{"compound": "BaPd2Cd", "space_group": "No. 166", "system": "nonmagnetic calculation", "method": "r²SCAN", "formation energy [eV/atom]": -0.57}
{"compound": "Cd2PoSe", "space_group": "No. 31", "method": "r²SCAN", "formation energy [eV/atom]": -0.55}
{"compound": "CaMg5SbAs3", "space_group": "No. 156", "method": "r²SCAN", "formation energy [eV/atom]": -0.86}
{"compound": "LuInF6", "space_group": "No. 148", "method": "r²SCAN", "formation energy [eV/atom]": -3.56}
{"compound": "RaAcIrPt", "space_group": "P3m1", "method": "GGA-PBEsol", "formation energy [eV/atom]": -0.47}
{"compound": "CaThNi8B2", "space_group": "No. 191", "method": "r²SCAN", "formation energy [eV/atom]": -0.43}
{"compound": "Sr6N3Br2F", "space_group": "No. 164", "method": "r²SCAN", "formation energy [eV/atom]": -1.70}
{"compound": "thortveitite-type In2Ge2O7", "space_group": "C2/m", "method": "r²SCAN+rVV10", "formation energy [eV/atom]": -1.89}
{"compound": "Hg3As2O6", "space_group": "No. 162", "method": "r²SCAN", "formation energy [eV/atom]": -0.93}
{"compound": "Y2CS", "space_group": "No. 166", "method": "r²SCAN", "formation energy [eV/atom]": -1.54}
{"compound": "YRu2As2", "space_group": "No. 139", "method": "r²SCAN", "formation energy [eV/atom]": -0.79}
{"compound": "c-TiS2", "experiment": "TiS2 (P-3m1): formation enthalpy = -407.1 kJ/mol (298 K)", "method": "r²SCAN", "formation energy [eV/atom]": -1.48}
{"compound": "antifluorite Na2O", "experiment": "formation enthalpy = -414.22 kJ/mol (298.15 K)", "method": "r²SCAN", "formation energy [eV/atom]": -1.38}
{"compound": "HfReSi", "space_group": "P-62m", "method": "r²SCAN+rVV10", "formation energy [eV/atom]": -0.85}
{"compound": "LaPdSn", "space_group": "No. 194", "method": "r²SCAN", "formation energy [eV/atom]": -0.92}
{"compound": "As2Se3", "space_group": "C2", "experiment": "As2Se3 (phase not stated): formation enthalpy = -102.6 kJ/mol", "method": "r²SCAN+rVV10", "formation energy [eV/atom]": -0.12}
{"compound": "LiLuC", "space_group": "F-43m", "method": "r²SCAN+D4", "formation energy [eV/atom]": -0.32}
{"compound": "Na2B2O3(OH)2", "space_group": "No. 13", "method": "HSE", "formation energy [eV/atom]": -1.97}
{"compound": "Na7Ca5O4", "space_group": "No. 166", "method": "r²SCAN", "formation energy [eV/atom]": -1.54}
{"compound": "Li2CaGa2", "space_group": "No. 139", "method": "GGA-PBE", "formation energy [eV/atom]": -0.29}
{"compound": "Hg3As4O12", "space_group": "No. 162", "method": "r²SCAN+rVV10", "formation energy [eV/atom]": -1.15}
{"compound": "K3AgW2O8", "space_group": "No. 15", "method": "r²SCAN", "formation energy [eV/atom]": -2.12}
{"compound": "RuBi4I2", "space_group": "No. 87", "method": "rev-vdW-DF2", "formation energy [eV/atom]": -0.18}
{"compound": "Li2MgIn", "space_group": "No. 225", "method": "r²SCAN", "formation energy [eV/atom]": -0.27}
{"compound": "TlSr2F2", "space_group": "No. 139", "method": "r²SCAN+rVV10", "formation energy [eV/atom]": -2.72}
{"compound": "FeIr3", "space_group": "No. 65", "method": "r²SCAN", "formation energy [eV/atom]": -0.11}
{"compound": "LaPdSi3", "space_group": "No. 65", "method": "r²SCAN+rVV10", "formation energy [eV/atom]": -0.67}
{"compound": "ZrGa3", "space_group": "No. 221", "method": "r²SCAN", "formation energy [eV/atom]": -0.48}
{"compound": "HoPdHS", "space_group": "No. 129", "method": "r²SCAN", "formation energy [eV/atom]": -1.09}
{"compound": "BaPd3HgS2", "space_group": "No. 166", "method": "GGA-PBE", "formation energy [eV/atom]": -0.77}
{"compound": "LuY3ZrIn3", "space_group": "No. 188", "method": "r²SCAN", "formation energy [eV/atom]": -0.48}
{"compound": "TiGeO4", "space_group": "No. 18", "method": "GGA-PBEsol", "formation energy [eV/atom]": -2.39}